crystal  symmetry  theory  result
orthorhombic NbRhTa6  Amm2  r2SCAN  interband ε2 (0.5 eV) 59; interband ε2 (0.75 eV) 44; interband ε2 (1 eV) 39; interband ε2 (1.25 eV) 36; interband ε2 (1.5 eV) 35; interband ε2 (2 eV) 24
YCoSn3  Cmmm  r2SCAN  volume 23.1 Å³/atom
SnSb2Te4  R-3m  r²SCAN+rVV10  nearest neighbours (Sb–Te) 3.00 Å; nearest neighbours (Sn–Te) 3.13 Å
trigonal AgCl6MnRh  P-31c  r²SCAN+U  mean spins with what they induce (Mn) 5 μB